Computed values

HSE06 ΔSCF on r2SCAN+rVV10 geometries gives a surface O atom (bonded to Hf, and to Sn of the adsorbate; accepting an H bond from O; level with the adsorbate-free surface's top heavy atom) beside the adsorbed product of the step O-H* + Sn(NMe2)4 → O-Sn(NMe2)3* + HNMe2 on hydroxylated m-HfO2(-111) with terminal and bridging OH coverages of 2.3 and 2.3 nm⁻² (coverage = 0.76/nm2) (remark: its lab check passed, but had no case like this; the product may have lower forms) an O 1s core ionization energy (relative to the vacuum level of the surface with no adsorbate, calibrated using one experimental peak) of 534.81 eV and an EB(O 1s) − EB(substrate O 1s) of -0.39 eV.